Simulation summary

Within MACE-MPA-0 (machine-learned potential), ordered W0.4Mo0.6N (P-6m2) (+2.4% uniaxial strain along [0001]) is found to have a volume of 10 Å³/atom.
Cd4SnSiO8 (I-4) (-0.75% uniaxial strain along [001]) was studied in DFT-PBEsol, where its calculated band gap equals 1.0 eV.
Within r²SCAN+rVV10, Sc3B4N7 (Cm) (at 2 GPa) is found to have a hole mass (harmonic mean over directions) of 0.978 m_e.
Within DFT-r2SCAN, BaLiAgGeSe4 (I-4) (remark: without LO-TO splitting) is found to have a highest zone-center phonon frequency of 313 cm-1.
ordered Hf0.25Zr0.75O2 (P-4m2) (+0.8% biaxial strain in the (001) plane) was studied in rev-vdW-DF2, where its mean electron effective mass equals 0.84 m_e.
wurtzite ZnSe (P63mc) was studied in MACE-MPA-0+D3(BJ) (machine-learned potential), where its lowest optical phonon at the zone centre (negative if imaginary) equals 53.38 cm⁻¹.
AlTaO4 (aluminum tantalate) (Pc) (on the lattice of ScTaO4) was studied in DFT (LDA), where its calculated smallest direct gap equals 2.843 eV.
NbWTi2O8 (Cm) (+0.5% biaxial strain in the (001) plane) was studied in DFT-r2SCAN, where its lattice constant a equals 12.58 Å, its lattice constant b equals 3.868 Å, its lattice constant c equals 6.585 Å, its density equals 5.542 g/cm³, its mean distance to the nearest neighbour equals 1.895 Å and its shortest distance from Ti to its first shell of neighbours equals 1.739 Å.
Within CHGNet 0.3.0 (machine-learned potential), TiGe (F-43m) is found to have a volume of 26 Å³/atom.
Within DFT-PBE, a two-dimensional (2D) nanosheet of GaGeTe (gallium germanium telluride) is found to have a calculated smallest direct gap of 0.816 eV.
Within DFT-PBE, TaNb2TiN4 (R3m) (on the lattice of TaNb2VN4) is found to have a mean distance to the nearest neighbour of 2.164 Å and a mean distance from the Ti site to its 6 nearest neighbours of 2.140 Å.
HfTaTiO6 (Imm2) was studied in DFT-r2SCAN (remark: doubtful: the run may have ended in a false, metastable or unconverged electronic or spin state), where its lattice constant a equals 3.518 Å, its lattice constant b equals 4.960 Å and its lattice constant c equals 10.47 Å.
Within AM05, PdPtGeSi (P4mm) (remark: doubtful: it includes the strain energy of another functional's geometry) is found to have a formation energy of -0.5 eV/atom.
YGa2N3 (P-3m1) was studied in WC, where its formation energy equals -0.6 eV/atom.
Within LAK, In3NPAs (P3m1) is found to have a density of states within about 0.2 eV of the Fermi level of 0.099 states/eV per atom.
Within PBE+D3(BJ), TiSeTe (P63mc) is found to have a formation energy of -0.8 eV/atom.
Within DFT-PBE, ZrSi2N4 (I-42d) is found to have a volume of 11 Å³/atom.
Within HSE06@PBE, Ba2CdHgS4 (Pmn21) is found to have a calculated smallest direct gap of 2.396 eV.
Within r²SCAN+rVV10, ordered Cd0.5Zn0.5S (P3m1) is found to have a calculated smallest direct gap of 1.808 eV.
Within DFT-PBE, Ge5STe4 (Cm) is found to have a calculated smallest direct gap of 0.675 eV.
FeMn3Te4 (C2/m) was studied in MACE-MPA-0 (machine-learned potential), where its lowest optical phonon at the zone centre (negative if imaginary) equals 24.27 cm⁻¹.
ordered Mg0.25Zn0.75O (Pm) (+1.5% biaxial strain in the (010) plane, other dimensions held) was studied in DFT-PBEsol, where its hole mass (harmonic mean over directions) equals 0.600 m_e, its energy relative to the unstrained cell equals 4.672 meV/atom and its mean in-plane stress, positive in tension equals 4.426 GPa.
Within SCAN, PbHfO2S (P4/mmm) is found to have a calculated band gap of 1.6 eV.
Within DFT-PBEsol, Ge3As5 (R3m) (at 1 GPa) is found to have a density of states within about 0.2 eV of the Fermi level of 0.335 states/eV per atom.